Calculated properties

## Al3CoNiRh(110) surface (P4mm), 4.1 Å film
GGA-PBEsol results
net magnetic moment: 0.00 μB/atom

## Ag2Cu2TeO6, (010) film, about 9 Å thick (on the ordered crystal's own axes), with Co for the outermost Cu
r²SCAN results
net magnetic moment: 0.36 μB/atom

## Co2Hf2Ir, film with its surfaces parallel to the (100) planes, about 10 Å thick (on the ordered crystal's own axes)
LDA results
net magnetic moment: 0.17 μB/atom

## M-type gadolinium tantalate(010) surface, 5.5 Å film
GGA-PBEsol results
net magnetic moment: 1.17 μB/atom

## F8Fe2Hf(110) surface (I-42m), 7.0 Å film
GGA-PBEsol results
net magnetic moment: 0.73 μB/atom

## InNi3(311) surface (Pm-3m), 6.7 Å film
GGA-PBEsol results
net magnetic moment: 0.19 μB/atom

## Cr3Fe2Ir4 (Immm)
r²SCAN results
remark: not the ground state; doubtful: two programs disagree under PBEsol
net magnetic moment: 0.81 μB/atom

## CsSe2V (C2/c)
HSEsol results
net magnetic moment: 0.50 μB/atom

## AsCoFeLaN (Cmc2_1)
GGA-PBEsol results
net magnetic moment: 0.15 μB/atom

## Ag3Co5Ni4 (Cm)
r²SCAN results
remark: doubtful: it relaxed to a cell whose proportions differ from the given one's by over 8%
net magnetic moment: 1.03 μB/atom

## CrPt4Ru (Amm2)
r²SCAN results
remark: doubtful
net magnetic moment: 0.10 μB/atom

## AlAu2Ti, film with its surfaces parallel to the (110) planes, about 9 Å thick
GGA-PBEsol results
net magnetic moment: 0.28 μB/atom

## B2GdRu2(001) surface (Fddd), 9.7 Å film
r²SCAN results
net magnetic moment: 1.41 μB/atom

## CoHf2Ni6, film with its surfaces parallel to the (001) planes, about 12 Å thick (on the ordered crystal's own axes)
r²SCAN results
net magnetic moment: 0.25 μB/atom

## CsCuF3(101) surface (P4/mbm), 8.4 Å film
HSE06 results
net magnetic moment: 0.20 μB/atom

## Fe5Al4Si (P4/mmm), (110) surface, 8.0 Å film
GGA-PBEsol results
net magnetic moment: 0.55 μB/atom